First-principles data

When a Ga atom (bonded to 4 O; 3.90 Å from the defect) at an O vacancy holding one H (charge -1; as H on metal; the missing O was bonded to 2 In and 1 Zn; nearest metals Zn at 1.7 Å, In at 1.7 Å, In at 2.3 Å, Zn at 3.2 Å and In at 3.3 Å) in low-density amorphous InGaZnO<sub>4</sub> (5.53 g/cm³) is calculated with r2SCAN (remark: such values missed their lab check; a learned potential made the glass; metals trap two of the electrons, and in HSE06 such forms are almost never as stable as charge +1), the NQCC C_Q for Ga-71 is -14.4 MHz and the η (EFG) is 0.76.